HSE06 run on Na₂TiV₂O₆ (space group C2/m) finished: calculated direct band gap = 2.41 eV